First-principles data

WMo<sub>2</sub> in C2/m, Pb<sub>Mo</sub> (next to 4 Mo and 4 W), 1 in 24 by DFT-PBE (remark: doubtful: it includes the strain energy of another functional's geometry) → substitution energy 3.14 eV
ordered Si<sub>1.5</sub>Ge<sub>1.5</sub>N<sub>4</sub> in R3, H<sub>i</sub><sup>×</sup>, 28-atom cell, from the pure elements by DFT-r2SCAN (remark: doubtful: it includes the strain energy of another functional's geometry) → formation energy 3.02 eV
GeBi2Te4 in R3m by DFT-r2SCAN (remark: doubtful: it includes the strain energy of another functional's geometry) → formation energy -0.17 eV per atom; vs expt.: GeBi2Te4 (R-3m): formation enthalpy -114 kJ/mol
C14 ZrOs<sub>2</sub>(10-10) surface, 9.0 Å film by DFT-r2SCAN → mean distance to the nearest neighbour 2.632 Å, distance between the film's outermost nuclei 7.588 Å, shortest distance between two atoms 2.396 Å
Zr10Al6O in P-31m, neutral Al vacancy, 34-atom cell by DFT-PBE → mean outward shift of the defect site's first shell of neighbours -0.051 Å, largest shift of a host atom 0.274 Å
ZrTi<sub>2</sub>N<sub>2</sub>O(110) surface in I4mm, 4.4 Å film by PET-OMat-S (machine-learned potential) → surface energy 0.95 J/m²
Ni2Cu5 in C2/m, (100) surface, 12.4 Å film by DFT-r2SCAN → surface energy 1.95 J/m²
AgCuS(100) surface in Cmcm, 3.9 Å film by SevenNet-0 (machine-learned potential) → surface energy 0.17 J/m²
HfZr<sub>3</sub>Ni<sub>7</sub>Ge<sub>6</sub> in R-3m by DFT-PBEsol → density of states within about 0.4 eV of the Fermi level 0.763 states/eV per atom
Ge7Si in C2/m, (110) surface, 13.0 Å film, hydrogen-capped by DFT-PBEsol → surface energy relative to the bulk and H2 molecules 0.261 J/m²
bcc Fe in Im-3m, Ni substituting for Fe, 12.5% Ni by DFT-PBE → density of states within about 0.4 eV of the Fermi level 0.935 states/eV per atom, spin polarisation near the Fermi level -22.36 %, net spin moment of the cell 18.38 μB, largest spin moment on one atom 2.574 μB
Li3In in Fm-3m, (110) surface, 4.7 Å film by MACE-MPA-0 (machine-learned potential) → surface energy 0.53 J/m²
MnPdGe in P-62m, (10-10) surface, 10.2 Å film by DFT-PBEsol → mean distance to the nearest neighbour 2.534 Å, distance between the film's outermost nuclei 8.344 Å, shortest distance between two atoms 2.426 Å
In<sub>3</sub>AlGa<sub>2</sub>S<sub>3</sub>Se<sub>3</sub> in Cm by PBE+D3(BJ) → hole mass (harmonic mean over directions) 0.280 m_e, energy of mixing from InGaSSe and InAlSSe in the P3m1 structure -2.350 meV/atom
Sc<sub>4</sub>AlInN<sub>6</sub>(010) surface in C2/m, 4.7 Å film by DFT-PBE (remark: doubtful: it includes the strain energy of another functional's geometry) → surface energy 2.84 J/m²
ordered AlSb<sub>0.75</sub>As<sub>0.25</sub> in P-43m by DFT-r2SCAN → volume 27.8 Å³ per atom